Task: estimate the ωB97M-V//ωB97X-D3(BJ) result for the reactant complex of the gas-phase reaction CH3CH2SH + Si(OH)(OSiH3)3 → H2O + Si(OSiH3)3(SCH2CH3) (singlet; second reactant: a molecular model of a lone silanol; surface modeled: silica) (remark: not checked against measurements).
Answer: enthalpy at 298 K with respect to the infinitely separated reactants -27.9 kJ/mol